Calculations on orthorhombic TaRb3Se2Po2 (No. 42) with r2SCAN yield a volume of 42 Å^3/atom.

Calculations on trigonal RuPbTeO6 (No. 149) with vdW-DF2 yield a lowest optical-branch frequency at the BZ center (negative for an imaginary mode) of 77.46 cm⁻¹.

Calculations on cubic ZnO2 (+3% biaxial strain parallel to (001)) with PBEsol (remark: without LO-TO splitting) yield a highest-frequency Γ mode without LO–TO splitting of 854 cm⁻¹.

Calculations on tetragonal BeGeSb2 (No. 122) with TPSS yield a ΔE_f of 0.1 eV per atom.

With PET-OMAD-S (machine-learned potential), we obtain for cubic ordered Sn0.125Si0.875C (No. 216) a lowest optical-branch frequency at the BZ center (negative for an imaginary mode) of 149.3 cm⁻¹, an orientation-averaged phonon thermal conductivity at room temperature of 141.1 W/mK and a direction-averaged lattice contribution to the thermal conductivity at room temperature with every element isotopically pure of 172.8 W/mK.

Calculations on rhombohedral Te4O9 (No. 148) with MACE-MPA-0+D3(BJ) (machine-learned potential) yield a ΔE_f of -1.2 eV per atom.

With LDA, we obtain for hcp Ag (+1% biaxial strain parallel to (11-20)) a theoretical electronic band gap of 0.0 eV. In experiments on unstrained Ag (Fm-3m), the band gap is 0 eV (a metal, no gap).

With WC, we obtain for tetragonal Ni3W (No. 139) a DOS near E_F (about ±0.2 eV) of 0.669 states/eV per atom and an avg. Fermi velocity v_F of 3.182 10⁵ m/s.